1. reaction Ru(tmm)(CO)3(g) + 6 O2(g) → Ru(s) + 5 CO2(g) + 2 CO(g) + 3 H2O(g), tmm: trimethylenemethane: CCSD(T) with measured sublimation enthalpies reaction enthalpy at 298 K -25.98 eV
2. amorphous Ga-Zn mixed oxide with a molar Ga-to-Zn ratio of 1:1, O atom (neighbours Ga at 1.97 Å (which has 4 O), Zn at 1.97 Å (4 O), Ga at 1.98 Å (4 O), Zn at 2.13 Å (4 O); 2.61 Å from the defect) at an O vacancy holding two H (charge 0; as two H on metals; the missing O was bonded to 2 Ga and 1 Zn; nearest metals Ga at 1.8 Å, Zn at 2.0 Å, Zn at 3.0 Å, Zn at 3.1 Å and Ga at 3.2 Å): HSE06 ΔSCF on r2SCAN geometries (remark: not checked against measurements; a learned potential made the glass; includes a lasting rearrangement of the glass) O 1s binding energy relative to the average for oxygen in the defect-free film 0.47 eV